DFT results

With PBEsol, we obtain for the (001) surface of MoCo2B4 (Immm) (12.3 Å film) a N(E) within ~0.2 eV of EF of 0.412 states/eV per atom.
Calculations on the orthorhombic RuIrNiSi₆ (100) surface (Imm2, #44) (5.8 Å film) with PBEsol yield a γ_surf of 1.50 J/m2.
With PBEsol, we obtain for the hexagonal TiTaSi₂ (11-20) surface (P-6m2, #187) (4.4 Å film) a N(E) within ~0.2 eV of EF of 0.906 states/eV per atom.
Calculations on the trigonal ordered Sc₀.₅In₀.₂₅Al₀.₂₅N (11-20) surface (P3m1, #156) (3.5 Å film) with PBE yield a calculated electronic band gap of 1.76 eV.
With PBEsol, we obtain for the rhombohedral ScTaC₂ (11-20) surface (R-3m, #166) (7.9 Å film) an average distance from each atom to its closest neighbor of 2.155 Å, a z_max − z_min of the slab's atomic positions of 6.333 Å and a shortest interatomic distance d_min of 2.058 Å.
Calculations on N substituting for O (site 6 of 7) in W3MoO12 (Cm) (8.33% N) with r²SCAN (remark: doubtful: the cells may differ in a second way, such as a distortion that only some of them made, so their differences needn't come from the stated change) yield a lattice parameter along the a axis of 10.71 Å, a b of 10.71 Å, a mean dopant–nearest-neighbour distance of 1.831 Å and an atomic volume change ΔΩ/Ω0 of -0.632 %.
Measurements on bulk Si (phase not stated) find a smallest direct gap of 3.4 eV (4.2 K, at Γ point). Calculations on the hexagonal diamond Si (11-20) surface (P6₃/mmc, #194) (9.6 Å film, hydrogen-capped) with GLLB-SC yield a calculated minimum vertical band gap of 2.452 eV.
With PBE, we obtain for a sheet of ordered GaTe₀.₅Se₀.₅ (remark: doubtful: the cell and its end members may not have kept one structure) a ΔE_mix vs. isostructural 2D GaSe and 2D GaTe of 8.590 meV/atom.
Calculations on a sheet of monoclinic ordered Hf₀.₅Zr₀.₅S₂ (C2/m, #12) (3 layers) with PBE+D3(BJ) yield a VBM depth below vacuum of 6.34 eV.
With MACE-MPA-0 (machine-learned potential), we obtain for tetragonal ordered Sc₀.₅In₀.₂₅Ga₀.₂₅N (I4/mmm, #139) a Hill-averaged shear modulus GH of 112.0 GPa, an E_VRH of 279.4 GPa and an energy of mixing ΔE_mix (reference states: ScInN₂ and ScGaN₂, both in space group P4/mmm) of 3.342 meV/atom.
Calculations on the (11-20) surface of NiAl3 (R-3m) (8.6 Å film) with PBE yield a γ_surf of 1.25 J/m2.
With LDA, we obtain for a neutral V_Mo center (site 2 of 2) in trigonal SnMoS₂Se₂ (P3m1, #156) (36-atom cell) a N(E) within ~0.4 eV of EF of 0.375 states/eV per atom.